- amorphous SiO2 of ordinary density, built by bond switching, reaction Si-O + HCl → Si-Cl + H-O of one molecule with one Si-O bond, at one 1.62 Å bond picked as typical, with the attacked Si bonded to 4 O, and the leaving O to 2 Si at an angle of 156° to the bond, before the molecule comes: r2SCAN+rVV10 (remark: the glass is a bond-switching model) Bader effective charge of the Si being attacked 3.27 e, atoms-in-molecules (AIM) net charge of the leaving oxygen -1.63 e
- clean Ta(110) surface, W atom (in ClW; bonded to Cl, and to 4 Ta of the surface) of reacted WCl5 (split into ClW (on Ta) and 4 × Cl (on Ta)), surface coverage 0.81 nm⁻²: RPBE ΔSCF on r2SCAN+rVV10 geometries (remark: not checked against measurements; other products may be lower; less sure for a transition metal in a compound) work-function-corrected W 4f7/2 binding energy shift vs. W with 6 bonded F neighbours in WF6 vapour (Φ of the adsorbate-free surface added) -9.99 eV
- Co (Fm-3m), C-O pair (interstitial C and interstitial O), 108-site supercell, 2.58 Å apart, sharing 2 host neighbours, C beside 6 Co, O beside 6 Co, antiparallel moments: PBEsol on rescaled r2SCAN geometries (remark: not checked against measurements) binding energy (positive for attraction) -0.192 eV
- interstitial O near the SiO2/Si0.5Ge0.5(001) interface, with Si0.5Ge0.5 strained to match Si, distance to interface 1 = 2.4 Å, in a-SiO2, CN(Si) = 2 at q = 0, CN(Si) = 2 at q = -2: DFT-r2SCAN (remark: one site in one model; one charge is only metastable; includes a wider rearrangement of the stack; the defect moves or rebonds away from this site; not converged with the cell's size; its depth differs with its charge; the same calculation in HSE06 missed its lab check) thermodynamic charge transition level ε(0/-2) referenced to the Si0.5Ge0.5 valence band maximum -1.07 eV, thermodynamic charge transition level ε(-1/-2) referenced to the Si0.5Ge0.5 valence band maximum -1.64 eV
- cassiterite (stannic oxide), Hg_Sn, charge -1, spin 1/2, about C2h symmetry, nucleus: Hg with 6 O at 2.14 to 2.31 Å, part of the defect and with the most spin: PBEsol on HSE06 geometries (remark: the isotropic part lacks core polarization) ¹⁹⁹Hg isotropic hyperfine coupling constant A_iso -612 MHz, anisotropic ¹⁹⁹Hg hyperfine constant b (A∥ = a + 2b) -156 MHz
- MFM capacitor at 0 V (ferroelectric: tetragonal P4mm KNbO3 (001), both electrodes: V (001)), 16 cation planes thick, ending in NbO2 below and KO above, bcc V strained to fit the film, abrupt single-domain model, polarized away from the top interface, at the interface that the polarization points away from: r2SCAN+rVV10 (remark: not checked against measurements; the electrode is strained by up to 5.8%) film–electrode spacing, measured from the outermost cations to the first electrode plane 2.48 Å, buckling Δz of the first electrode plane 0.56 Å, area-normalized Bader charge of the adjacent half-electrode 3.13 e/nm², average Bader charge of the film's outermost O atoms -1.20 e, max. height of film O above the film's terminating cation layer 0.45 Å
- AlN (aluminum nitride), Pd_Al, charge 0, spin 3/2, about C3v symmetry, nucleus: Al with 4 N at 1.87 to 1.90 Å, 3.11 Å from the atom with the most spin, mean of 3 alike: DFT-HSE06 (remark: the isotropic part lacks core polarization) a_iso(²⁷Al) -1.08 MHz, b(²⁷Al) = (A_∥ − A_iso)/2 0.44 MHz
- monoclinic hafnia (P2_1/c), Fe_i, total magnetic moment 3 μB for q = +3 and 4 μB for q = +2: HISS (remark: a lower electronic state was found; the host also self-traps holes; such barriers missed their lab check, and real ones can be far lower) height of the crossing point above the initial-state minimum in the configuration coordinate diagram, hole capture at q = +2 0.09 eV, E_b (Marcus), hole capture, q = +2 0.07 eV